Calculated properties

W₂ZnCuO₈ in No. 2
functional: r2SCAN+U
remark: the magnetic order is undecided
largest atom-resolved magnetic moment: 0.70 μ_B
magnetization: 0.09 T
energy by which FM order is favored over the best competing order: -1 meV per magnetic atom

Sn₂Fe₂Sr₂N in No. 12
functional: DFT-r2SCAN
largest atom-resolved magnetic moment: 2.50 μ_B
magnetization: 0.00 T
magnitude of the spin polarisation P at the Fermi energy: 0.00 %
energy by which FM order is favored over the best competing order: -354 meV per magnetic atom

NiY₃ in No. 62
functional: DFT-r2SCAN
largest atom-resolved magnetic moment: 0.08 μ_B
magnetization: 0.08 T
magnitude of the spin polarisation P at the Fermi energy: 3 %
energy by which FM order is favored over the best competing order: 7 meV per magnetic atom

V₂GeN in No. 194
functional: DFT-r2SCAN
largest atom-resolved magnetic moment: 1.00 μ_B
magnetization: 0.00 T
magnitude of the spin polarisation P at the Fermi energy: 0.00 %
energy by which FM order is favored over the best competing order: -45 meV per magnetic atom

NaCu3Ru4O12 in Im-3
functional: DFT-r2SCAN
largest atom-resolved magnetic moment: 1.05 μ_B
magnetization: 0.35 T
magnitude of the spin polarisation P at the Fermi energy: 100 %

Pt₂Co₃ in No. 43
functional: DFT-r2SCAN
largest atom-resolved magnetic moment: 2.15 μ_B
magnetization: 1.24 T
magnitude of the spin polarisation P at the Fermi energy: 66 %
energy by which FM order is favored over the best competing order: 95 meV per magnetic atom

FeGe in C2/m
functional: DFT-r2SCAN
largest atom-resolved magnetic moment: 2.55 μ_B
magnetization: 0.93 T
magnitude of the spin polarisation P at the Fermi energy: 23 %
energy by which FM order is favored over the best competing order: 29 meV per magnetic atom
experimental value: ordered moment 0.8 μB (monoclinic (CoGe type), for Fe, 20 K, 2c site, average over incommensurate modulation); FeGe (B20, P213): saturation moment per atom 0.5 μB (bulk, field-saturated helimagnet)

Fe₂YSi₂ in No. 139
functional: DFT-r2SCAN
largest atom-resolved magnetic moment: 2.60 μ_B
magnetization: 0.75 T
magnitude of the spin polarisation P at the Fermi energy: 14 %
energy by which FM order is favored over the best competing order: 37 meV per magnetic atom